Within rev-vdW-DF2, PdSeS (space group Pca21) (remark: doubtful) is found to have a G_VRH of 20.92 GPa, a Young's modulus (Voigt–Reuss–Hill average) of 53.79 GPa, a Hill-averaged Poisson ratio of 0.286, a longitudinal sound velocity v_l (polycrystalline) of 3.428 km s⁻¹, a polycrystalline shear wave velocity of 1.878 km s⁻¹ and a θ_D^el of 228.6 K.